Computed values

HSE06 run on ThH2S (space group Pmmn, no. 59) finished: calculated band gap = 2.64 eV
HSE06 run on Be2La2SiO7 (space group P-42_1m, no. 113) finished: cell volume per atom = 11.7 A^3/atom
r²SCAN, quasi-harmonic to first order run on M-NbNdO4 finished: α_V/3 at room temperature (r2SCAN) = 17.2 ppm/°C, r2SCAN Grüneisen parameter γ at room temperature = 2.18, α_V B_T (300 K, r²SCAN) = 5.15 MPa/K, coefficient of thermal expansion α_a in the a direction at room temperature calculated with r2SCAN = 50.1 ppm/°C, r2SCAN lattice thermal expansion coefficient (1/b)(db/dT) at room temperature = 23.7 ppm/°C, axial thermal expansivity (1/c)(dc/dT) at room temperature from the r2SCAN meta-GGA = -28.9 ppm/°C [observed: linear thermal expansion coefficient = 10.3 10⁻⁶/K (fergusonite, dilatometry)]
r2SCAN run on BaPbAl4O8 (space group P21) finished: ρ = 4.75 g/cm3, energy above the convex hull of competing phases = 25 meV atom⁻¹, crystal binding energy relative to isolated atoms = 6.00 eV/atom
r²SCAN+rVV10 run on YGe2Si (space group Cmcm, no. 63) finished: ρ = 5.45 g/cm3, energy above the convex hull of competing phases = 80 meV atom⁻¹, crystal binding energy relative to isolated atoms = 4.78 eV/atom, Fermi-level density of states = 0.28 per eV per atom
PBEsol run on La2Ca2Li12Te3 (space group P4/nmm, no. 129), wavelength: 800, thickness: 10 finished: red–green coordinate a* = 5, CIELAB b* = 56, CIELAB chroma = 56, solar absorptivity of a planar surface = 32 %, luminous transmittance in daylight (10 nm film) = 81 %, width of the energy window where the principal components of Re ε differ in sign = 0.00 eV
r2SCAN run on Al8Ag4CaSi(101) surface (space group P4mm, no. 99) finished: surface energy σ = 1.10 J/m^2
r2SCAN run on In3ScNa2K2O8 (space group R-3m, no. 166) finished: E_f = -2.13 eV/atom